Simulation summary

DD-PBE0 on HSE06 geometries gives Hg(Ge) in argutite (germanium oxide) (charge +1, spin 1/2, about D2h symmetry, nucleus: Hg with 6 O at 2.00 to 2.08 Å, part of the defect and with the most spin) (remark: the isotropic part lacks core polarization) a ¹⁹⁹Hg isotropic hyperfine parameter a of -1047 MHz and an anisotropic ¹⁹⁹Hg hyperfine constant b (A∥ = a + 2b) of 141 MHz.